First-principles data

Calculations on a B interstitial in diamond cubic Si (charge 0, spin 1/2, about Cs symmetry, nucleus: Si with 4 Si at 2.34 to 2.35 Å, 3.48 Å from the atom with the most spin, mean of 2 alike) with r2SCAN on HSE06 geometries (remark: this charge is never the stable one; the isotropic part lacks core polarization) yield an isotropic ²⁹Si hyperfine coupling a of -26.7 MHz and an axial ²⁹Si hyperfine coupling b (A∥ = a + 2b) of -3.11 MHz.